## La2PtAu in R3m
PET-MAD-S 1.6 (machine-learned potential) results
volume: 28.7 Å³ per atom

## Li3MoO3F3 in R3, rhombohedral, (0001) in-plane biaxial strain of +1%
r²SCAN+SOC results
volume: 10.3 Å³ per atom

## Mg6IrRh2Cu3 in C2/m, monoclinic, at a pressure of 12 GPa
r²SCAN+SOC results
volume: 13.5 Å³ per atom

## V2Al in Cmcm, orthorhombic
HSE06 results
volume: 13.7 Å³ per atom

## K2Li4BiSb in Pmm2, orthorhombic
PET-MAD-S 1.6 (machine-learned potential) results
volume: 28.0 Å³ per atom

## Be3Hg5S6Se2 in P3m1, trigonal
SG4 results
volume: 21.5 Å³ per atom

## chalcopyrite CuBSe2
r2SCAN results
volume: 16.9 Å³ per atom

## Cu2InAlSe4 in I-4, tetragonal
vdW-DF3-opt2 results
volume: 23.2 Å³ per atom

## BeZn3SeTe3 in Amm2
PBEsol results
volume: 25.0 Å³ per atom

## RuNiCuAl3 in P4mm, tetragonal
MACE-MPA-0 (machine-learned potential) results
volume: 13.0 Å³ per atom

## Sn4Se3S in Cm
rVV10 results
volume: 27.9 Å³ per atom

## full-Heusler FeCo2Ge, +2.4% [110] uniaxial strain
PBEsol results
volume: 11.4 Å³ per atom